Computed values

transition-state theory with Eckart tunneling on r2SCAN-D4//ωB97X-D3(BJ) run on gas-phase ligand exchange Rh(EtCp)(cod) + AlCl3 → Rh(cod)Cl + Al(EtCp)Cl2, cod: 1,5-cyclooctadiene (remark: not checked against measurements; in ωB97M-V at 300 °C it's limited by the products' separation, so only an upper bound; overstated, as the saddle lies below the reactants) finished: log₁₀ of the second-order rate constant (cm³ molecule⁻¹ s⁻¹) in the infinite-pressure limit at 100 °C = -25.2, log₁₀ of the second-order rate constant (cm³ molecule⁻¹ s⁻¹) in the infinite-pressure limit at 200 °C = -21.5, log₁₀ of the second-order rate constant (cm³ molecule⁻¹ s⁻¹) in the infinite-pressure limit at 300 °C = -19.1, log₁₀ of the second-order rate constant (cm³ molecule⁻¹ s⁻¹) in the infinite-pressure limit at 400 °C = -17.4
transition-state theory with Eckart tunneling on CCSD(T)//ωB97X-D3(BJ) run on NiCl2 + PH3 → Ni(PH2)Cl + HCl (gas-phase protonolysis) (remark: the same calculation in ωB97M-V missed its lab check on rates; its basis overbinds saddles with such heavy atoms, so the barrier is probably too low) finished: log₁₀ of the second-order rate constant (cm³ molecule⁻¹ s⁻¹) in the infinite-pressure limit at 100 °C = -24.4, log₁₀ of the second-order rate constant (cm³ molecule⁻¹ s⁻¹) in the infinite-pressure limit at 200 °C = -21.8, log₁₀ of the second-order rate constant (cm³ molecule⁻¹ s⁻¹) in the infinite-pressure limit at 300 °C = -20.0, log₁₀ of the second-order rate constant (cm³ molecule⁻¹ s⁻¹) in the infinite-pressure limit at 400 °C = -18.7
transition-state theory with Eckart tunneling on PW6B95-D3(BJ)//ωB97X-D3(BJ) run on InCl3 + SiF4 → InCl2F + SiClF3 (gas-phase ligand exchange) (remark: not checked against measurements; part of the path wasn't followed, so the barrier may be higher) finished: log₁₀ of the second-order rate constant (cm³ molecule⁻¹ s⁻¹) in the infinite-pressure limit at 100 °C = -23.8, log₁₀ of the second-order rate constant (cm³ molecule⁻¹ s⁻¹) in the infinite-pressure limit at 200 °C = -21.0, log₁₀ of the second-order rate constant (cm³ molecule⁻¹ s⁻¹) in the infinite-pressure limit at 300 °C = -19.7, log₁₀ of the second-order rate constant (cm³ molecule⁻¹ s⁻¹) in the infinite-pressure limit at 400 °C = -18.8
transition-state theory with Eckart tunneling on CCSD(T)//ωB97X-D3(BJ) run on BCl3 + GeH3 → BCl2 + GeH3Cl (abstraction, gas phase) (remark: this method's rates of abstraction were about tenfold off measurements; its basis overbinds saddles with such heavy atoms, so the barrier is probably too low) finished: log₁₀ of the second-order rate constant (cm³ molecule⁻¹ s⁻¹) in the infinite-pressure limit at 100 °C = -26.8, log₁₀ of the second-order rate constant (cm³ molecule⁻¹ s⁻¹) in the infinite-pressure limit at 200 °C = -23.9, log₁₀ of the second-order rate constant (cm³ molecule⁻¹ s⁻¹) in the infinite-pressure limit at 300 °C = -22.0, log₁₀ of the second-order rate constant (cm³ molecule⁻¹ s⁻¹) in the infinite-pressure limit at 400 °C = -20.6
transition-state theory with Eckart tunneling on PBE0-D3(BJ)//ωB97X-D3(BJ) run on MoO2Cl2 + Ga(CH3)3 → MoO2(CH3)Cl + Ga(CH3)2Cl (gas-phase ligand exchange) (remark: not checked against measurements; overstated, as the saddle lies below the reactants) finished: log₁₀ of the second-order rate constant (cm³ molecule⁻¹ s⁻¹) in the infinite-pressure limit at 100 °C = -15.4, log₁₀ of the second-order rate constant (cm³ molecule⁻¹ s⁻¹) in the infinite-pressure limit at 200 °C = -15.4, log₁₀ of the second-order rate constant (cm³ molecule⁻¹ s⁻¹) in the infinite-pressure limit at 300 °C = -15.3, log₁₀ of the second-order rate constant (cm³ molecule⁻¹ s⁻¹) in the infinite-pressure limit at 400 °C = -15.2
transition-state theory with Eckart tunneling on PW6B95-D3(BJ)//ωB97X-D3(BJ) run on the gas-phase addition MoO2Br2 + HCOOH → MoO(HCOO)(OH)Br2 (remark: not checked against measurements; may be far slower at low pressure) finished: log₁₀ of the second-order rate constant (cm³ molecule⁻¹ s⁻¹) in the infinite-pressure limit at 100 °C = -17.7, log₁₀ of the second-order rate constant (cm³ molecule⁻¹ s⁻¹) in the infinite-pressure limit at 200 °C = -17.2, log₁₀ of the second-order rate constant (cm³ molecule⁻¹ s⁻¹) in the infinite-pressure limit at 300 °C = -16.8, log₁₀ of the second-order rate constant (cm³ molecule⁻¹ s⁻¹) in the infinite-pressure limit at 400 °C = -16.4
transition-state theory with Eckart tunneling on r2SCAN-D4//ωB97X-D3(BJ) run on SiHI2N(CH3)2 + HI → SiI3N(CH3)2 + H2 (gas-phase protonolysis) (remark: the same calculation in ωB97M-V missed its lab check on rates) finished: log₁₀ of the second-order rate constant (cm³ molecule⁻¹ s⁻¹) in the infinite-pressure limit at 100 °C = -32.0, log₁₀ of the second-order rate constant (cm³ molecule⁻¹ s⁻¹) in the infinite-pressure limit at 200 °C = -28.2, log₁₀ of the second-order rate constant (cm³ molecule⁻¹ s⁻¹) in the infinite-pressure limit at 300 °C = -25.7, log₁₀ of the second-order rate constant (cm³ molecule⁻¹ s⁻¹) in the infinite-pressure limit at 400 °C = -23.9
transition-state theory with Eckart tunneling on PBE0-D3(BJ)//ωB97X-D3(BJ) run on gas-phase oxidative addition Ir(acac)(cod) + CH4 → IrH(acac)(CH3)(cod), acac: acetylacetonate, cod: 1,5-cyclooctadiene (remark: the same calculation in ωB97M-V missed its lab check on rates; may be far slower at low pressure) finished: log₁₀ of the second-order rate constant (cm³ molecule⁻¹ s⁻¹) in the infinite-pressure limit at 100 °C = -30.7, log₁₀ of the second-order rate constant (cm³ molecule⁻¹ s⁻¹) in the infinite-pressure limit at 200 °C = -27.0, log₁₀ of the second-order rate constant (cm³ molecule⁻¹ s⁻¹) in the infinite-pressure limit at 300 °C = -24.5, log₁₀ of the second-order rate constant (cm³ molecule⁻¹ s⁻¹) in the infinite-pressure limit at 400 °C = -22.7
transition-state theory with Eckart tunneling on r2SCAN-D4//ωB97X-D3(BJ) run on the gas-phase protolysis SiHI2OH + H2O → SiI2(OH)2 + H2 (remark: the same calculation in ωB97M-V missed its lab check on rates) finished: log₁₀ of the second-order rate constant (cm³ molecule⁻¹ s⁻¹) in the infinite-pressure limit at 100 °C = -29.8, log₁₀ of the second-order rate constant (cm³ molecule⁻¹ s⁻¹) in the infinite-pressure limit at 200 °C = -26.6, log₁₀ of the second-order rate constant (cm³ molecule⁻¹ s⁻¹) in the infinite-pressure limit at 300 °C = -24.4, log₁₀ of the second-order rate constant (cm³ molecule⁻¹ s⁻¹) in the infinite-pressure limit at 400 °C = -22.8
transition-state theory with Eckart tunneling on r2SCAN-D4//ωB97X-D3(BJ) run on TaH2Br3 + AlH3 → TaH3Br2 + AlH2Br (gas-phase ligand exchange) (remark: not checked against measurements; in ωB97M-V at 300 °C it's limited by collisions, so only an upper bound; overstated, as the saddle lies below the reactants; the pair may be trapped as a complex) finished: log₁₀ of the second-order rate constant (cm³ molecule⁻¹ s⁻¹) in the infinite-pressure limit at 100 °C = -9.4, log₁₀ of the second-order rate constant (cm³ molecule⁻¹ s⁻¹) in the infinite-pressure limit at 200 °C = -9.3, log₁₀ of the second-order rate constant (cm³ molecule⁻¹ s⁻¹) in the infinite-pressure limit at 300 °C = -9.3, log₁₀ of the second-order rate constant (cm³ molecule⁻¹ s⁻¹) in the infinite-pressure limit at 400 °C = -9.3
transition-state theory with Eckart tunneling on ωB97M-V//ωB97X-D3(BJ) run on the gas-phase protolysis Mo(N(CH3)2)4 + N2H4 → Mo(N(CH3)2)3(NH2NH) + HN(CH3)2 (remark: this method missed its lab check on rates) finished: log₁₀ of the second-order rate constant (cm³ molecule⁻¹ s⁻¹) in the infinite-pressure limit at 100 °C = -21.1, log₁₀ of the second-order rate constant (cm³ molecule⁻¹ s⁻¹) in the infinite-pressure limit at 200 °C = -19.8, log₁₀ of the second-order rate constant (cm³ molecule⁻¹ s⁻¹) in the infinite-pressure limit at 300 °C = -18.9, log₁₀ of the second-order rate constant (cm³ molecule⁻¹ s⁻¹) in the infinite-pressure limit at 400 °C = -18.1
transition-state theory with Eckart tunneling on r2SCAN-D4//ωB97X-D3(BJ) run on gas-phase abstraction by Cl from the copper amidinate Cu(iPr-amd), yielding Cu(CH3CH(CH3)NC(CH2)NCH(CH3)CH3) and HCl, iPr-amd: N,N'-diisopropylacetamidinate (remark: not checked against measurements; a lower saddle may exist; the pair may be trapped as a complex) finished: log₁₀ of the second-order rate constant (cm³ molecule⁻¹ s⁻¹) in the infinite-pressure limit at 100 °C = -9.4, log₁₀ of the second-order rate constant (cm³ molecule⁻¹ s⁻¹) in the infinite-pressure limit at 200 °C = -9.3, log₁₀ of the second-order rate constant (cm³ molecule⁻¹ s⁻¹) in the infinite-pressure limit at 300 °C = -9.3, log₁₀ of the second-order rate constant (cm³ molecule⁻¹ s⁻¹) in the infinite-pressure limit at 400 °C = -9.3
transition-state theory with Eckart tunneling on ωB97M-V//ωB97X-D3(BJ) run on Al(CH3)ClF + HF → AlClF2 + CH4 (gas-phase protonolysis) (remark: this method missed its lab check on rates; overstated, as the saddle lies below the reactants) finished: log₁₀ of the second-order rate constant (cm³ molecule⁻¹ s⁻¹) in the infinite-pressure limit at 100 °C = -11.0, log₁₀ of the second-order rate constant (cm³ molecule⁻¹ s⁻¹) in the infinite-pressure limit at 200 °C = -11.5, log₁₀ of the second-order rate constant (cm³ molecule⁻¹ s⁻¹) in the infinite-pressure limit at 300 °C = -11.7, log₁₀ of the second-order rate constant (cm³ molecule⁻¹ s⁻¹) in the infinite-pressure limit at 400 °C = -11.9
transition-state theory with Eckart tunneling on PBE0-D3(BJ)//ωB97X-D3(BJ) run on oxidative addition reaction RhH(CO)3 + Cl2 → RhHCl2(CO)3 in the gas phase (remark: the same calculation in ωB97M-V missed its lab check on rates; spin-contaminated; may be far slower at low pressure) finished: log₁₀ of the second-order rate constant (cm³ molecule⁻¹ s⁻¹) in the infinite-pressure limit at 100 °C = -21.9, log₁₀ of the second-order rate constant (cm³ molecule⁻¹ s⁻¹) in the infinite-pressure limit at 200 °C = -20.4, log₁₀ of the second-order rate constant (cm³ molecule⁻¹ s⁻¹) in the infinite-pressure limit at 300 °C = -19.3, log₁₀ of the second-order rate constant (cm³ molecule⁻¹ s⁻¹) in the infinite-pressure limit at 400 °C = -18.4
transition-state theory with Eckart tunneling on PW6B95-D3(BJ)//ωB97X-D3(BJ) run on homogeneous gas-phase silylation step VOCl3 + Si2Cl6 → VO(SiCl3)Cl2 + SiCl4 (remark: not checked against measurements) finished: log₁₀ of the second-order rate constant (cm³ molecule⁻¹ s⁻¹) in the infinite-pressure limit at 100 °C = -43.7, log₁₀ of the second-order rate constant (cm³ molecule⁻¹ s⁻¹) in the infinite-pressure limit at 200 °C = -37.8, log₁₀ of the second-order rate constant (cm³ molecule⁻¹ s⁻¹) in the infinite-pressure limit at 300 °C = -33.9, log₁₀ of the second-order rate constant (cm³ molecule⁻¹ s⁻¹) in the infinite-pressure limit at 400 °C = -31.1
transition-state theory with Eckart tunneling on r2SCAN-D4//ωB97X-D3(BJ) run on homogeneous gas-phase silylation step VCl4 + SiHCl3 → V(SiCl3)Cl3 + HCl (remark: not checked against measurements; spin-contaminated) finished: log₁₀ of the second-order rate constant (cm³ molecule⁻¹ s⁻¹) in the infinite-pressure limit at 100 °C = -38.0, log₁₀ of the second-order rate constant (cm³ molecule⁻¹ s⁻¹) in the infinite-pressure limit at 200 °C = -33.0, log₁₀ of the second-order rate constant (cm³ molecule⁻¹ s⁻¹) in the infinite-pressure limit at 300 °C = -29.7, log₁₀ of the second-order rate constant (cm³ molecule⁻¹ s⁻¹) in the infinite-pressure limit at 400 °C = -27.3